At the r2SCAN+rVV10 level, monoclinic K12Cd6Te11 (Cm, no. 8) shows a shear modulus of 7 GPa and a Young's modulus of 18 GPa.
According to r2SCAN+rVV10, orthorhombic ordered Mg0.5Cd0.5S (Pna2_1, no. 33) has a volume of 23.7 Å³ per atom.
At the r2SCAN meta-GGA level, orthorhombic PbTi12Ge11O48 (Cmmm, no. 65) shows a magnetic moment of 0.00 μB per atom.
At the r2SCAN meta-GGA level, orthorhombic LiMgAl4V6O16 (C222_1, no. 20) shows a density of 4.23 g/cm³, an energy above competing phases of 25 meV/atom and a cohesive energy of 6.13 eV/atom.